DFT results

CuFeGa<sub>2</sub> [P4/mmm] by r2SCAN meta-GGA (remark: doubtful: it relaxed to a cell whose proportions differ from the given one's by over 8%) => formation energy -0.04 eV per atom
Mo<sub>3</sub>SSe<sub>5</sub> [Cm], -1.5% (001) biaxial strain by r2SCAN+D3(BJ) => hole mass (harmonic mean over directions) 0.833 m_e, energy relative to the unstrained cell 4.122 meV/atom, mean in-plane stress, positive in tension -2.103 GPa
Cd<sub>6</sub>O<sub>8</sub>Ti [Fm-3m] by r2SCAN meta-GGA => formation energy -1.65 eV per atom
Ge<sub>2</sub>Hf<sub>2</sub>O<sub>10</sub>Ti [R3m], keeping the Hf<sub>2</sub>Zr<sub>2</sub>TiO<sub>10</sub> lattice by r2SCAN meta-GGA => mean distance to the nearest neighbour 2.056 Å, mean distance from the Ge site to its 8 nearest neighbours 2.142 Å
Pd<sub>6</sub>RhV [P4/mmm] by DFT (PBEsol) => density 11.56 g/cm³, mean distance to the nearest neighbour 2.698 Å, lattice constant a 5.458 Å, lattice constant c 3.821 Å, mean distance from the V site to its 12 nearest neighbours 2.705 Å
HgZnSTe [R3m] by optB88-vdW => formation energy -0.40 eV per atom
Zr3Se2 [I4/mmm], at 1.5 GPa by rVV10 => volume 21.9 Å³ per atom
Cs2FeSe2 [Ibam] by r2SCAN meta-GGA => formation energy -1.06 eV per atom
GaS<sub>3</sub>Sb<sub>3</sub>Te<sub>3</sub> [Pm], -1% axial strain in the [010] direction by PBEsol+D3(BJ) => calculated band gap 0.00 eV
CMo<sub>2</sub>N<sub>3</sub>Nb<sub>2</sub> [P3m1], at 6 GPa by DFT (PBEsol) => density of states within about 0.2 eV of the Fermi level 0.399 states/eV per atom
AlLu<sub>2</sub>O<sub>6</sub>Sc [C2/m] by r2SCAN+D3(BJ)-ATM => hole mass (harmonic mean over directions) 1.296 m_e
InLuSr<sub>2</sub>Te<sub>4</sub> [P2/m], keeping the Sr<sub>2</sub>LaInTe<sub>4</sub> lattice by B1WC => calculated band gap 0.91 eV
Ga<sub>4</sub>V<sub>5</sub> [I4/mmm], +0.75% (001) biaxial strain by MACE-MPA-0 (machine-learned potential) => volume 14.3 Å³ per atom
MgLaFe [C2/m], at 2 GPa by r2SCAN meta-GGA => lattice constant a 13.32 Å, lattice constant b 3.899 Å, lattice constant c 5.403 Å, density 5.287 g/cm³, mean distance to the nearest neighbour 2.477 Å, mean distance from the Fe site to its 9 nearest neighbours 2.732 Å
Al<sub>3</sub>Co<sub>2</sub>Cu [P4/mmm] by AM05 => density of states within about 0.2 eV of the Fermi level 0.415 states/eV per atom
CuGa<sub>2</sub>YZn [I4mm] by PET-OMat-S (machine-learned potential) => volume 17.9 Å³ per atom